DFT results

At the r2SCAN+rVV10 level, the reaction O-SiH(NMe2)2* + O3 → O-Si(NMe2)2(OOOH)* (oxidant's insertion; following O-H* + SiH(NMe2)3 → O-SiH(NMe2)2* + HNMe2; the grafted Si is bonded to one O of the surface) on α-cristobalite SiO2(101) surface with a single-silanol density of 4.9 nm⁻² (surface supercell of 1.63 nm²) shows a TS distance between the Si and O atoms that become bonded of 3.52 Å, a TS distance between the H and O atoms that become bonded of 1.37 Å, a transition-state interatomic distance of the Si–H bond broken in the reaction of 1.64 Å and a lower limit of the transition-state imaginary frequency of 657 cm^-1.